[RPBE//rev-vdW-DF2] reaction RuH2(PF3)4(g) + 1/4 (CH3)3CNH2(g) → Ru(s) + 4 PF3(g) + CH4(g) + 1/4 NH3(g) (remark: this method missed its lab check, putting depositions too far uphill): electronic energy of reaction = 0.83 eV, reaction free energy at 200 °C with each gas at 1 bar = -2.29 eV, reaction free energy at 300 °C with each gas at 1 bar = -2.90 eV, reaction free energy at 400 °C with each gas at 1 bar = -3.50 eV
[r2SCAN+rVV10//rev-vdW-DF2] reaction TaF5(g) + 5/3 (CH3)3CNH2(g) → TaN(s) + 5/3 CH3C(CH2)CH3(g) + 1/3 N2(g) + 5 HF(g) (remark: this method missed its lab check, putting depositions too far uphill): electronic energy of reaction = 5.72 eV, reaction free energy at 200 °C with each gas at 1 bar = 2.56 eV, reaction free energy at 300 °C with each gas at 1 bar = 1.97 eV, reaction free energy at 400 °C with each gas at 1 bar = 1.38 eV
[rev-vdW-DF2] the reaction Al(CH3CH(CH2)CH3)3(g) + RhH(PF3)4(g) → RhAl(s) + 3 CH3C(CH2)CH3(g) + 4 PF3(g) + 2 H2(g) (remark: this method missed its lab check, putting depositions too far uphill): electronic energy of reaction = 1.83 eV, reaction free energy at 200 °C with each gas at 1 bar = -3.83 eV, reaction free energy at 300 °C with each gas at 1 bar = -4.87 eV, reaction free energy at 400 °C with each gas at 1 bar = -5.89 eV
[optB88-vdW//rev-vdW-DF2] reaction MoH2(EtCp)2(g) + 4 CH3CH(CH3)OH(g) → Mo(s) + 4 CH3C(CH3)O(g) + 7 C2H4(g) (remark: this method missed its lab check, putting depositions too far uphill): electronic energy of reaction = 5.03 eV, reaction free energy at 200 °C with each gas at 1 bar = -0.70 eV, reaction free energy at 300 °C with each gas at 1 bar = -1.78 eV, reaction free energy at 400 °C with each gas at 1 bar = -2.85 eV
[optB88-vdW//rev-vdW-DF2] reaction Ir(acac)(CO)2(g) + 27/2 H2O2(g) → Ir(s) + 7 CO2(g) + 17 H2O(g), acac: acetylacetonate (remark: this method missed its lab check, putting depositions too far uphill): electronic energy of reaction = -42.05 eV, reaction free energy at 200 °C with each gas at 1 bar = -48.33 eV, reaction free energy at 300 °C with each gas at 1 bar = -49.57 eV, reaction free energy at 400 °C with each gas at 1 bar = -50.78 eV
[rev-vdW-DF2] reaction 6 RhSi(s) + Si2H6(g) → 2 Rh3Si4(s) + 3 H2(g) (remark: not checked against measurements): electronic energy of reaction = -0.63 eV, reaction free energy at 200 °C with each gas at 1 bar = -1.61 eV, reaction free energy at 300 °C with each gas at 1 bar = -1.80 eV, reaction free energy at 400 °C with each gas at 1 bar = -1.98 eV
[r2SCAN+rVV10//rev-vdW-DF2] the reaction Ta(N(CH3)2)5(g) + 4 SiH3Cl(g) → TaSi2(s) + 2 SiH2Cl2(g) + 5 CH3NCH2(g) + 13/2 H2(g) (remark: this method missed its lab check, putting depositions too far uphill): electronic energy of reaction = 5.84 eV, reaction free energy at 200 °C with each gas at 1 bar = -0.76 eV, reaction free energy at 300 °C with each gas at 1 bar = -1.93 eV, reaction free energy at 400 °C with each gas at 1 bar = -3.11 eV
[r2SCAN+rVV10//rev-vdW-DF2] reaction RhH(CO)4(g) + 4 O3(g) → Rh(s) + 4 CO2(g) + 1/2 H2(g) + 4 O2(g) (remark: this method missed its lab check, putting depositions too far uphill): electronic energy of reaction = -17.69 eV, reaction free energy at 200 °C with each gas at 1 bar = -19.44 eV, reaction free energy at 300 °C with each gas at 1 bar = -19.83 eV, reaction free energy at 400 °C with each gas at 1 bar = -20.20 eV
[r2SCAN+rVV10//rev-vdW-DF2] the reaction 5 TaF5(g) + 37/4 SiHCl3(g) + 37/4 H2(g) → Ta5Si3(s) + 25/4 SiF4(g) + 111/4 HCl(g) (remark: this method missed its lab check, putting depositions too far uphill): electronic energy of reaction = 10.99 eV, reaction free energy at 200 °C with each gas at 1 bar = 4.95 eV, reaction free energy at 300 °C with each gas at 1 bar = 3.69 eV, reaction free energy at 400 °C with each gas at 1 bar = 2.44 eV
[r2SCAN+rVV10//rev-vdW-DF2] reaction Ti(CH3)2Cp2(g) + 3 Al(CH3)3(g) → Al3Ti(s) + 21/5 CpH(g) + 89/10 H2(g) (remark: this method missed its lab check, putting depositions too far uphill): electronic energy of reaction = 7.36 eV, reaction free energy at 200 °C with each gas at 1 bar = 1.67 eV, reaction free energy at 300 °C with each gas at 1 bar = 0.78 eV, reaction free energy at 400 °C with each gas at 1 bar = -0.11 eV
[RPBE//rev-vdW-DF2] reaction TiCl4(g) + 5/2 [AlI3]2(g) + 7/2 H2(g) → TiAl(s) + 4 AlClI2(g) + 7 HI(g) (remark: this method missed its lab check, putting depositions too far uphill): electronic energy of reaction = 7.88 eV, reaction free energy at 200 °C with each gas at 1 bar = 4.38 eV, reaction free energy at 300 °C with each gas at 1 bar = 3.73 eV, reaction free energy at 400 °C with each gas at 1 bar = 3.09 eV
[r2SCAN+rVV10//rev-vdW-DF2] MoI4(g) + 3 SiH3N(CH3)2(g) → MoSi2(s) + SiI4(g) + 3 HN(CH3)2(g) + 3 H2(g) (remark: this method missed its lab check, putting depositions too far uphill): electronic energy of reaction = -2.47 eV, reaction free energy at 200 °C with each gas at 1 bar = -3.70 eV, reaction free energy at 300 °C with each gas at 1 bar = -3.98 eV, reaction free energy at 400 °C with each gas at 1 bar = -4.25 eV
[optB88-vdW//rev-vdW-DF2] reaction NH3(g) → 3/2 H2(g) + 1/2 N2(g) (remark: not checked against measurements): electronic energy of reaction = 0.77 eV, reaction free energy at 200 °C with each gas at 1 bar = -0.08 eV, reaction free energy at 300 °C with each gas at 1 bar = -0.19 eV, reaction free energy at 400 °C with each gas at 1 bar = -0.31 eV
[RPBE//rev-vdW-DF2] reaction 3 MoO2Cl2(g) + SiCl4(g) + 11 H2(g) → Mo3Si(s) + 10 HCl(g) + 6 H2O(g) (remark: this method missed its lab check, putting depositions too far uphill): electronic energy of reaction = 3.74 eV, reaction free energy at 200 °C with each gas at 1 bar = 3.61 eV, reaction free energy at 300 °C with each gas at 1 bar = 3.36 eV, reaction free energy at 400 °C with each gas at 1 bar = 3.12 eV
[RPBE//rev-vdW-DF2] the reaction TiBr4(g) + 11/6 (CH3)2NNH2(g) → TiN(s) + 11/6 CH3NCH2(g) + 1/6 N2(g) + 4 HBr(g) + 1/2 NH3(g) (remark: this method missed its lab check, putting depositions too far uphill): electronic energy of reaction = 1.71 eV, reaction free energy at 200 °C with each gas at 1 bar = -1.37 eV, reaction free energy at 300 °C with each gas at 1 bar = -1.88 eV, reaction free energy at 400 °C with each gas at 1 bar = -2.39 eV
[r2SCAN+rVV10//rev-vdW-DF2] reaction 2 Ni(tmeda)Cl2(g) + SiH4(g) → Ni2Si(s) + 2 tmeda(g) + 4 HCl(g), tmeda: tetramethylethylenediamine (remark: this method missed its lab check, putting depositions too far uphill): electronic energy of reaction = 1.04 eV, reaction free energy at 200 °C with each gas at 1 bar = -1.49 eV, reaction free energy at 300 °C with each gas at 1 bar = -1.96 eV, reaction free energy at 400 °C with each gas at 1 bar = -2.43 eV
[RPBE//rev-vdW-DF2] reaction Cu(P(CH3)3)(acac)(g) + 3/2 [AlCl3]2(g) + 7/2 H2(g) → CuAl2(s) + Al(acac)Cl2(g) + P(CH3)3(g) + 7 HCl(g), acac: acetylacetonate (remark: this method missed its lab check, putting depositions too far uphill): electronic energy of reaction = 5.43 eV, reaction free energy at 200 °C with each gas at 1 bar = 3.31 eV, reaction free energy at 300 °C with each gas at 1 bar = 2.89 eV, reaction free energy at 400 °C with each gas at 1 bar = 2.47 eV
[RPBE//rev-vdW-DF2] reaction Ru(CH2CHCHCH2)(CO)3(g) → Ru(s) + 4 C(s) + 3/2 CO2(g) + 3/2 CH4(g) (remark: this method missed its lab check, putting depositions too far uphill): electronic energy of reaction = -2.63 eV, reaction free energy at 200 °C with each gas at 1 bar = -3.57 eV, reaction free energy at 300 °C with each gas at 1 bar = -3.75 eV, reaction free energy at 400 °C with each gas at 1 bar = -3.92 eV
[RPBE//rev-vdW-DF2] reaction 5 Ni(CH2CHCH2)2(g) + 3/2 [AlCl3]2(g) → Ni5Al3(s) + 11/2 C2H4(g) + 19/2 C2H2(g) + 9 HCl(g) (remark: this method missed its lab check, putting depositions too far uphill): electronic energy of reaction = 23.33 eV, reaction free energy at 200 °C with each gas at 1 bar = 9.15 eV, reaction free energy at 300 °C with each gas at 1 bar = 6.55 eV, reaction free energy at 400 °C with each gas at 1 bar = 3.95 eV
[RPBE//rev-vdW-DF2] reaction WOF4(g) + 5 SiH2Cl2(g) → WSi2(s) + 2 SiF2(g) + SiO(g) + 10 HCl(g) (remark: this method missed its lab check, putting depositions too far uphill): electronic energy of reaction = 7.86 eV, reaction free energy at 200 °C with each gas at 1 bar = 3.17 eV, reaction free energy at 300 °C with each gas at 1 bar = 2.25 eV, reaction free energy at 400 °C with each gas at 1 bar = 1.34 eV
[r2SCAN+rVV10//rev-vdW-DF2] the reaction 14 CuAl2(s) + Cu(P(CH3)3)(acac)(g) → 2/3 Al2O3(s) + 8/3 Al4C3(s) + 15 CuAl(s) + AlP(s) + 8 H2(g), acac: acetylacetonate (remark: this method missed its lab check, putting depositions too far uphill): electronic energy of reaction = -11.20 eV, reaction free energy at 200 °C with each gas at 1 bar = -15.43 eV, reaction free energy at 300 °C with each gas at 1 bar = -15.93 eV, reaction free energy at 400 °C with each gas at 1 bar = -16.45 eV
[optB88-vdW//rev-vdW-DF2] reaction 3 Ir(C2H4)2Cp(g) + 1/2 Si2Cl6(g) + 3 H2(g) → Ir3Si(s) + 3 CpH(g) + 6 C2H4(g) + 3 HCl(g) (remark: this method missed its lab check, putting depositions too far uphill): electronic energy of reaction = 0.56 eV, reaction free energy at 200 °C with each gas at 1 bar = -3.95 eV, reaction free energy at 300 °C with each gas at 1 bar = -4.86 eV, reaction free energy at 400 °C with each gas at 1 bar = -5.74 eV
[rev-vdW-DF2] reaction Ru(acac)3(g) + 1/3 Si3H8(g) → RuSi(s) + 17/6 CH3CHO(g) + 37/12 C2H4(g) + 19/6 CO(g), acac: acetylacetonate (remark: this method missed its lab check, putting depositions too far uphill): electronic energy of reaction = 4.69 eV, reaction free energy at 200 °C with each gas at 1 bar = -1.81 eV, reaction free energy at 300 °C with each gas at 1 bar = -3.06 eV, reaction free energy at 400 °C with each gas at 1 bar = -4.29 eV
[optB88-vdW//rev-vdW-DF2] reaction Ni(EtCp)2(g) + 2 SiH3CH3(g) → NiSi2(s) + 2 cyclo[C(CCH2)CHCHCHCH](g) + 6 H2(g) + 2 CH3(g) (remark: this method missed its lab check, putting depositions too far uphill): electronic energy of reaction = 8.34 eV, reaction free energy at 200 °C with each gas at 1 bar = 2.91 eV, reaction free energy at 300 °C with each gas at 1 bar = 2.00 eV, reaction free energy at 400 °C with each gas at 1 bar = 1.08 eV